Computed values

crystal  symmetry  case  theory  remark  result  experiment
NiRu2Co  P-6m2  -  GGA-PBE  -  theoretical energy band gap 0.00 eV  -
tetragonal PTO  #99  +2.4% biaxial strain in the (100) plane  GGA-PBEsol  -  c-axis lattice parameter 4.287 Å; mass density 7.761 g/cm³; average nearest-neighbor distance ⟨d<sub>NN</sub>⟩ 1.994 Å; minimum first-shell distance around Ti 1.760 Å; longest center-to-vertex distance in the Ti coordination polyhedron 2.017 Å; strain perpendicular to the (100) plane -1.649 %  unstrained PbTiO3 (P4mm): density = 7.9 g/cm³ (single crystal); unstrained PbTiO3 (tetragonal perovskite, P4mm): a = 3.9, c = 4.142 Å (298 K, X-ray powder diffraction)
ScInN2  P-4m2  -  PET-OMat-S+D3(BJ) (machine-learned potential)  without LO-TO splitting  highest phonon wavenumber at q = 0 (without LO–TO splitting) 583 1/cm  -
ScBi<sub>2</sub>FeO<sub>6</sub>  #146  +2% biaxial strain in the (0001) plane  GGA-PBE  doubtful  electron effective mass m* 3.55 m_e  -